Simulation summary

## (111)-oriented silicon with 66.7% H and 33.3% As surface coverage
DFT-PBEsol results
remark: counted from the hydrogen-terminated face
Δ(surface stress): 1.19 N/m

## germanium (111) surface strained by +3% with arsenic, fluorine and antimony each occupying a third of the sites
DFT-PBEsol results
remark: counted from the hydrogen-terminated face
Δ(surface stress): 0.223 N/m

## F-terminated diamond (111) under −1% strain
LDA results
remark: counted from the hydrogen-terminated face
Δ(surface stress): -3.04 N/m

## ⅔ Cl + ⅓ CN on Si(111)
DFT-PBEsol results
remark: counted from the hydrogen-terminated face
Δ(surface stress): -0.141 N/m

## C-face 3C-SiC(111) terminated with 2/3 ML CN and 1/3 ML P under −2.5% strain
DFT-PBEsol results
remark: counted from the hydrogen-terminated face
Δ(surface stress): -4.91 N/m